First-principles data

Crystal, Symmetry, Case, Functional, Remark, Result, measured
TaLaSrBaO6, Cm, "+3% [001] uniaxial strain, lateral dimensions fixed", r2SCAN, -, calculated band gap 4.1 eV, -
SnNiCuAg, Pmmm, constrained to the AgCuPdSn lattice, rVV10, -, magnetic moment 0.0 μB per atom, -
Co7Ir5, P3m1, -, PBEsol, not the ground state, lattice constant a 2.627 Å; lattice constant c 24.50 Å; density 15.58 g/cm³; mean distance to the nearest neighbour 2.503 Å, -
ZrPd2Co, P4/mmm, -, MACE-MPA-0 (machine-learned potential), -, lowest optical phonon at the zone centre (negative if imaginary) 131.0 cm⁻¹, -
Pt2Ca3Sr2, C2/m, -, mBEEF, -, formation energy -0.6 eV per atom, -
Zr8Co3Cu, C222, -, LDA, -, density of states within about 0.4 eV of the Fermi level 1.239 states/eV per atom, -
Sn2AgNi2, P3m1, -, r2SCAN, -, density 9.062 g/cm³; mean distance to the nearest neighbour 2.592 Å; lattice constant a 4.274 Å; lattice constant c 5.359 Å; mean distance from the Ag site to its 11 nearest neighbours 2.851 Å, -
HfCu2Cs2Se4, P1, -, MACE-MPA-0+D3(BJ) (machine-learned potential), -, formation energy -0.9 eV per atom, -
Ga3Al5N8, C222, +1.5% axial strain in the [100] direction, PBEsol, -, electron effective mass 0.33 electron masses, -
Ir4Nb3HfCa2, C222, -, PBEsol, -, density of states within about 0.2 eV of the Fermi level 0.389 states/eV per atom, -
Al2Sc3N5, I-4m2, -, MGGAC, -, hole mass (harmonic mean over directions) 1.944 m_e, -
CuAlTe2 (copper aluminum telluride), I-42d, +1.5% equibiaxial strain in (001), HSE06, -, calculated band gap 2.1 eV, unstrained CuAlTe2 (I-42d): band gap 2.06 eV (approximate)
COTe, R3m, at p = 0.5 GPa, r2SCAN, -, hole mass (harmonic mean over directions) 1.559 m_e, -
NbMn8Co3, P3m1, -, N12, -, formation energy 0.0 eV per atom, -
GaNi2Ti, P4/mmm, -, HSE06, -, density of states within about 0.2 eV of the Fermi level 0.509 states/eV per atom; mean Fermi velocity 3.861 10⁵ m/s, -
Mn2MgC, R3m, -, rev-vdW-DF2, -, magnetic moment 1.0 μB per atom, -
Zn4CdMg2O7, R3m, -1.5% axial strain in the [0001] direction, r2SCAN, -, volume 12 Å³ per atom, -
AlNaS2, I-42d, -, HSE06, -, volume 23 Å³ per atom, -
VBiCl6, R-3, -2% axial strain in the [0001] direction, r2SCAN, -, volume 25 Å³ per atom, -
CsLaSn2O6, P4/mmm, -0.5% uniaxial strain along [001], PBEsol, -, electron effective mass 0.18 electron masses, -
V2MoGe2, P4/mbm, -1% biaxial strain in the (110) plane, HSE06, -, volume 14 Å³ per atom, -
Y4C2SeS, R3m, -, PBEsol, -, calculated band gap 0.2 eV, -
Bi5InSr2, Cmmm, -, PET-MAD-S 1.6 (machine-learned potential), -, formation energy -0.5 eV per atom, -
downeyite (selenium(IV) oxide), -, "-3.6% [100] uniaxial strain, lateral dimensions fixed", HSE06+D3(BJ), -, calculated smallest direct gap 5.175 eV; median energy of the optical transitions 8.557 eV, -
Zn4Ba3Ge2, C2/m, -, LDA, -, density of states within about 0.2 eV of the Fermi level 0.585 states/eV per atom, -
Mo2TiHfO10, P-1, -, PBEsol, -, bulk modulus 36 GPa, -
Rh12Mn2CrTi, I4/mmm, -, PBEsol, -, calculated band gap 0.0 eV, -
Ti2Ta2Se7Te, Pm, -3% biaxial strain in the (001) plane, HSE06+D3(BJ), -, calculated band gap 0.0 eV, -
ScAuSn5, P4/mmm, -, PBEsol, -, formation energy -0.2 eV per atom, -
PdYGeSi, Cmcm, -, r2SCAN, -, density of states within about 0.2 eV of the Fermi level 0.279 states/eV per atom, -
CI3F, Pnma, at p = 4.5 GPa, r2SCAN+rVV10, -, volume 25 Å³ per atom, -
Hg2Mg3Se5, I-4m2, -, HSE06, -, lattice constant a 4.285 Å; lattice constant c 30.00 Å; density 5.237 g/cm³; mean distance to the nearest neighbour 2.606 Å; shortest distance from Se to its first shell of neighbours 2.576 Å; longest distance from Se to its first shell of neighbours 2.670 Å, -